First-principles data

Crystal; Space group; System; Method; Remark; Result
otherwise H-covered Si(001)-2×1; -; "band of the wag of GeH2 bonded to two Ge (mixed with the bend of SiH bonded to Ge and two Si; one mode per cell) at the reacting site after the step Ge2H6(g) → Ge2H5* + H* (at the two atoms of one dimer (bare Si and bare Ge)), 2.4 nm² cell"; PBEsol; the product may have lower forms; harmonic frequency ω 575 cm⁻¹
a-In–Ga–Zn–O with cation ratio In:Ga:Zn = 1:2:1; -; "Zn atom (bonded to 4 O; 3.72 Å from the defect) at interstitial H (charge +1; as a hydroxyl; nearest metals In at 2.6 Å, Zn at 2.7 Å, In at 2.8 Å, Zn at 2.9 Å and In at 3.0 Å)"; r2SCAN; "such values missed their lab check; a learned potential made the glass"; "nuclear quadrupole coupling constant C_Q of ⁶⁷Zn 20.8 MHz; η (EFG) 0.73"
pristine (111) facet of Ir; -; ordered monolayer of the alkyne C12H5F17 (R-C≡CH → RCC* + ½ H2, R = 1H,1H,2H,2H-perfluorodecyl), molecular coverage 2.62 nm⁻², 1 per periodic cell; BEEF-vdW on rev-vdW-DF2 geometries; "not checked against measurements; a thicker slab probably binds a little more strongly"; energy of reaction per attached molecule starting from the unfunctionalised substrate and the gas (negative if downhill) -2.16 eV
RhCl(OH)(H2O)4⁺ (aq); -; geometry: octahedral, multiplicity: 1; ωB97M-V/SMD//B3LYP-D4 with no outer waters; -; "Wiberg bond index (WBI) between Rh and Cl 0.58; WBI of the Rh–O(hydroxide) bond 0.60; minimum Rh–water Wiberg bond order 0.24; max. WBI(Rh–OH2) 0.34"
monoclinic hafnium oxide; No. 14; lutetium atom occupying a hafnium lattice site neighboring an indium atom occupying a hafnium lattice site, -1 charge state, S = 1/2, symmetry close to C1; PBEsol on HSE06 geometries; this charge is never the stable one; "summed spin population Σρ(Hf) -0.03 electrons; summed spin population Σρ(In) 0.00 electrons; summed spin population Σρ(Lu) 0.01 electrons; summed spin population Σρ(O) 1.02 electrons"
(0001) surface of β-Si3N4 with NH2 and NH coverages of 6.0 and 6.0 nm⁻²; -; "O atom (in a molecule with no bond to the surface; bonded to C; accepting an H bond from N) of intact adsorbed EtCOOH, adsorbate coverage of 0.67 per nm²"; HSE06 ΔSCF on r2SCAN+rVV10 geometries; not checked against measurements; O 1s BE shift from gas-phase EtCO2H O bonded to C -2.39 eV
α-cristobalite SiO2(101) with 4.9 single silanols per nm²; -; those unreacted O-H bonds that were held in place (5 per cell) around the step O-MoCl4* + H2O → O-MoCl3(OH)* + HCl (earlier: MoCl5 binds at O-H and loses Cl as HCl), 1.6 nm² cell; finite-field PBEsol; "not checked against measurements; the product may have lower forms; each bond is taken as a local mode"; integrated molar absorption coefficient summed over their IR stretching bands (after the step, field normal to the surface) 147 km/mol
SiC; P63mc; cleavage on the (10-10) plane, 6H polytype, a cut that shares one atomic plane's atoms between the two sides, with Si and C outermost on both sides; r2SCAN; "not checked against measurements; may depend on the slab's thickness"; relaxed W_sep (1×1 cell, total for the two surfaces) 6.82 J m-2
trimolybdenum silicide; No. 223; isolated [100] nanowire with a diameter of 0.78 nm, made, 16 atoms/cell, cell formula Mo12Si4, 300 K, I ∥ wire axis; PBEsol on rescaled r2SCAN geometries; not checked against measurements; "G_ball 6.67 G₀; Sharvin conductance per unit cross section GSh/A 1.09 ×10¹⁵ S/m²; Sharvin conductance per unit area relative to the bulk value 1.35; bulk-normalized conductivity (CRTA, same τ as bulk) 0.717; percentage of ballistic conductance carried by majority-spin electrons 44 %"
Nb5B6; Cmmm; with the a axis shorter than b; RPBE; not checked against measurements; "e-ph coupling constant 0.319; λtr (∥ a) 0.315; transport e-ph coupling strength in the b direction, λtr,b 0.329; c-axis transport electron–phonon coupling constant 0.330; logarithmic mean phonon energy, ω_log 34.7 meV"
a-Al2O3 on a-In3GaZn2O8; -; "In atom (bonded to 5 O at 2.06 to 2.34 Å; 5.3 Å from the defect's centre; 7.0 Å into the amorphous In3GaZn2O8 from the other interface) at an O vacancy with added N (charge +4; spin moment 1 μB; 6.9 Å into the amorphous In3GaZn2O8 from the interface) in a stack"; PBEsol ΔSCF on HSE06 geometries; "atoms' shifts narrowly missed their lab check; one small model of the interface; the mean of any spin-split line; includes a wider rearrangement of the stack; an unsure alignment; atoms move off their sites"; In 3d chemical shift relative to the same atom in the absence of the defect 0.77 eV
hexafluoroacetylacetone (enol form) adsorbed on clean MgO(100); -; coverage 0.71 per nm², reacted: split into C5HO2F6 (on Mg) and H (on O), 1 O-H bond opened; rev-vdW-DF2//r2SCAN+rVV10; "not checked against measurements; other products may be lower"; ΔE_ads, reactive, from the gas phase (exothermic < 0) -1.67 eV
IGZO; No. 10; interstitial oxygen neighboring interstitial oxygen, cation-ordered structure, total magnetic moment 0 μB for q = +2 and 1 μB for q = +1, metastable configuration at q = +2; DD-r2SCAN; "one charge is never the lowest (negative U); the pair isn't bound at some charges"; "ΔQ (+2/+1) 7.53 amu^½ Å; largest atom displacement on changing charge state, +2/+1 0.93 Å"
O dangling bond (backed by two Hf) with F in place of the O near the interface of amorphous HfO2 on monolayer WS2; -; distance from interface 1 into the amorphous HfO2: 1.2 Å; r2SCAN+rVV10; "one site in one model; not checked against measurements"; passivation reaction energy (negative if exothermic) exchanging atoms with F2 molecules and O2 molecules (Fermi level at mid-gap of monolayer WS2) -1.90 eV
reaction Ti(CH3)2Cp2* → Ti(cyclo[CCHCHCHCH])(CH3)2(Cp)* + H* on Si-terminated C54-TiSi2(111) precovered with 7.7 CH3 per nm²; -; cell cross-section 1.82 nm^2; optB88-vdW//rev-vdW-DF2; "the same calculation in rev-vdW-DF2 missed its lab check on clean surfaces' barriers; the surface itself rearranges; the clean surface was searched harder than the layer"; ΔEa,app (covered − clean), with gas-phase reference states 1.72 eV
wurtzite gallium nitride; -; interstitial fluorine atom neighboring an iron atom occupying a gallium lattice site, spin magnetic moments of 4 and 5 μB in charge states 0 and -1, respectively; HISS; the same atoms are lower as another defect; "ΔQ (0/-1) 1.24 amu^½ Å; largest atom displacement on changing charge state, 0/-1 0.14 Å"
vacant N site near the interface of Si3N4 on both polar faces of Al0.25Ga0.75N; -; 5.0 Å deep in a-Si3N4 beyond interface no. 1 (metal-polar Al0.25Ga0.75N(0001)), site bound to 3 Si; HSE06; "one site in one model; includes a wider rearrangement of the stack; its rebonding leaves an atom further out short of a bond; this method missed its lab check; includes rebonding"; ΔQ (+3/+1) 18.4 amu^½ Å
pristine (110) facet of W; -; ordered monolayer of the phosphonic acid C6H2F5O3P (R-PO(OH)2 → RPO3H* + ½ H2, R = pentafluorophenyl), molecular coverage 2.83 nm⁻², 1 per periodic cell; rev-vdW-DF2; this kind of calculation missed its lab check; monolayer height, measured from the uncoated surface's highest atom to the molecules' highest atom with H omitted 8.7 Å
a-In–Ga–Zn–O with cation ratio In:Ga:Zn = 3:2:1; -; "In atom (bonded to 6 O; 3.86 Å from the defect) at an O vacancy holding two H (charge +2; as one H on metal and a hydroxyl; the missing O was bonded to 1 In, 1 Ga and 1 Zn; nearest metals Zn at 1.9 Å, Ga at 1.9 Å, In at 2.3 Å, Ga at 3.3 Å and In at 3.7 Å)"; r2SCAN; "such values missed their lab check, which had only other elements; a learned potential made the glass"; "C_Q(¹¹⁵In) 157 MHz; η (EFG) 0.47"
Ge(100)(2×1) with every dimer capped by OH on one atom and H on the other, the OH groups all on the same side of the row; -; recoil ejection of H from the surface, H knocked outward at 0° to the surface normal, starting 0.66 Å below the highest atom, 1 H-Ge bond to the substrate, 1.28 nm² supercell at 0 K; r2SCAN; Bader's method divides the host's own bonds unreliably; avg. Bader charge (bonded Ge neighbors, pre-kick) 0.28 e
aluminum nitride; No. 216; Ga_Al at the (111) intrinsic stacking fault, net charge 0, measured from its energy on the bulk site; r2SCAN (VASP); not checked against measurements; "E_site at d = 0.3 Å from the fault center (cation-face side, hexagonal layer) 0.068 eV; site energy at 2.2 Å from the fault center toward the anion face (hexagonal stacking) 0.021 eV; site energy ΔE in a cubic stacking environment, 2.8 Å from the centre of the planar defect towards the cation-terminated face 0.049 eV; site energy E_site in cubic (ABC) stacking at a distance of 4.7 Å from the central plane of the fault in the anion-face direction 0.001 eV; site energy E_site in cubic (ABC) stacking at a distance of 12.3 Å from the central plane of the fault in the anion-face direction 0.000 eV"
bare CoSi2(111), ending in a Si-Co-Si trilayer; -; "Cl atom (bonded to Ga, and to Si of the surface; one of 2 alike) of intact adsorbed GaCl3, coverage 0.91 per nm²"; r2SCAN on r2SCAN+rVV10 geometries; "partly dissociated, with a bond stretched by over 18%; at best metastable, as a reacted form is lower"; "ground-state Bader charge of Cl -0.69 e; Bader charge on core-ionised Cl, counting the hole's positive charge -0.07 e; screening electrons gained by the adsorbate with the core hole (Bader count, which overstates charge transfer) 0.49"
Be diffusion along the Σ5 (210)[001] symmetric tilt grain boundary in fcc Rh; -; -; r2SCAN; this method missed its lab check; "relative stability of substitutional Be (energy above the lowest-energy Be state there) 0.62 eV; E(Be interstitial or interstitialcy) − E(most stable Be state there) 0.00 eV"
scission of surface-bound Mo(C6H6)(CO)3 into surface-bound Mo(C6H6)(CO)2 and CO on Mo(110) predosed with H to 11.4 atoms/nm²; -; cell cross-section 1.75 nm^2; rev-vdW-DF2; "this method missed its lab check on clean surfaces' barriers; the barrier may be too high, as the path starts above the reactants' lowest state; only an estimate, as no saddle converged"; "reaction barrier measured from the adsorbed reactant 0.85 eV; transition-state energy relative to the gas-phase reactant -3.68 eV; ΔEa,app (covered − clean), with gas-phase reference states 1.16 eV"